Computed values

1. gaseous SiH2(SMe2)⁻, doublet, in loosely held pieces, anion of: (dimethyl sulfide)dihydridosilicon: ωB97X-D3(BJ) zero-point vibrational energy 2.412 eV
2. a Si dangling bond (backed by two O and one Si) near the interface of SiO2 on Si(110), 1.4 Å into the amorphous SiO2 from interface 1, total charge 0, reaction: Si-H → bare Si + H on a nearby anion: r²SCAN (remark: one path at one site in one model; only H's modes are counted; the same calculation in HSE06 missed its lab check) zero-point energy correction to the forward activation energy, with hydrogen -0.081 eV, ZPE correction to the forward barrier (D) -0.057 eV, zero-point shift of the backward barrier, protium -0.163 eV, ΔE_ZPE,rev (D) -0.115 eV, ΔE_ZPE (reaction, H) 0.082 eV, reaction ZPE change, products minus reactants, with D 0.058 eV
3. isolated neutral He–Re atom pair, lowest electronic state found, classical scattering by the repulsive part of the potential, by centre-of-mass energy: scalar-relativistic r²SCAN (remark: not checked against measurements) diffusion cross section at 100 eV 1.72 Å², diffusion cross section at 300 eV 0.907 Å², diffusion cross section at 1000 eV 0.392 Å², diffusion cross section at 3000 eV 0.158 Å²
4. post-reactive complex for Al(CH₃)₃ + SiH(NH₂)₃ → AlH(CH₃)₂ + Si(CH₃)(NH₂)₃ (gas phase), singlet; second reactant: a molecular model of a hydride on nitride; surface modeled: silicon nitride: ωB97X-D3(BJ) d(Si–C) for the bond formed by the reaction 1.85 Å, MBO of the Si–C bond that forms in the reaction 1.18
5. α-AlF3(11-20), reaction AlCl2* + F* + SiCl4(g) → AlCl3* + SiFCl3(g) at a top Al atom (originally bonded to 5 F), 1.39 nm² cell: rev-vdW-DF2//r²SCAN+rVV10 (remark: not checked against measurements; a state may be metastable) ΔE_uptake of the ligand 0.48 eV
6. amorphous In-Ga-Zn-O (In:Ga:Zn = 10:1:1), O atom (bonded to 4 In; 3.72 Å from the defect) at an O vacancy (charge 0; the missing O was bonded to 3 In; nearest metals In at 1.8 Å, In at 2.3 Å, In at 2.3 Å, In at 3.1 Å and In at 3.6 Å): HSE06 on r²SCAN geometries (remark: such values missed their lab check; a learned potential made the glass; it may ionize in a larger cell; the sign means little, as η is near 1) oxygen-17 quadrupolar coupling C_Q -2.54 MHz
7. Mo(110)-(2×1) with 0.5 ML of O in threefold hollow sites, Mo atom (bonded to 6 C) of intact adsorbed Mo(CO)6, coverage 0.89 per nm²: RPBE ΔSCF on r²SCAN+rVV10 geometries (remark: its lab check passed, but had no case like this; at best metastable, as a reacted form is lower; less sure for a transition metal in a compound) Mo 3d5/2 XPS peak position on a Fermi-referenced binding-energy scale calibrated with one measured line 227.95 eV, Mo 3d5/2 binding energy shift relative to the substrate peak 0.05 eV
8. gaseous NiCl2(NH3), name: amminedichloronickel: CCSD(T)//ωB97X-D3(BJ) (remark: not checked against measurements) vertical ionization energy 10.21 eV, EA (vertical) 1.97 eV, electron affinity (adiabatic) 2.04 eV, vertical electron detachment energy of the anion 2.22 eV